Simulation summary

compound; space group; case; theory; result
Zn2CdSe3; P3m1, No. 156; -; HISS; lowest optical phonon at the zone centre (negative if imaginary) 41.02 cm⁻¹
Pd2ScSb; I4/mmm, No. 139; -; PET-MAD-S 1.6 (machine-learned potential); lowest optical phonon at the zone centre (negative if imaginary) 101.5 cm⁻¹
AgBa2N; R3m, No. 160; -; PET-MAD-S 1.6+D3(BJ) (machine-learned potential); lowest optical phonon at the zone centre (negative if imaginary) 41.92 cm⁻¹
Bi2Sr3Se6; R-3m, No. 166; -; MACE-MPA-0+D3(BJ) (machine-learned potential); lowest optical phonon at the zone centre (negative if imaginary) 26.48 cm⁻¹
Rh3Pt; Pm-3m, No. 221; -; DFT (LDA); lowest optical phonon at the zone centre (negative if imaginary) 170.8 cm⁻¹
CuScTe2; P-42_1m, No. 113; -; MACE-MPA-0 (machine-learned potential); lowest optical phonon at the zone centre (negative if imaginary) 34.56 cm⁻¹
Bi2SiO5; Cmc2_1, No. 36; -1% uniaxial deformation along [100]; DFT (r2SCAN); "lowest optical phonon at the zone centre (negative if imaginary) 56.93 cm⁻¹; mean electronic relative permittivity 4.570; long-wavelength refractive index (mean over directions) 2.138"
PbCs2Br4; C2/m, No. 12; (010) plane strained biaxially by -2%; DFT (PBEsol); "lowest optical phonon at the zone centre (negative if imaginary) 36.13 cm⁻¹; mean electronic relative permittivity 3.820; long-wavelength refractive index (mean over directions) 1.954"
Ag3Al5; Pmm2; -; DFT (PBEsol); "lowest optical phonon at the zone centre (negative if imaginary) 69.58 cm⁻¹; electron-phonon coupling constant λ 0.389; electrons' mean free path at 300 K 12.87 nm"
Al4In2P3Sb3; P3m1, No. 156; ε_biax = -3% in the (11-20) plane, all other strains zero; DFT (r2SCAN); lowest optical phonon at the zone centre (negative if imaginary) 21.85 cm⁻¹
BiAlSe3; C2/m, No. 12; -; rVV10; lowest optical phonon at the zone centre (negative if imaginary) 19.38 cm⁻¹
dehydroxylated pyrophyllite (Al2Si4O11); P-1; -; HSE06+D3(BJ); lowest optical phonon at the zone centre (negative if imaginary) 79.31 cm⁻¹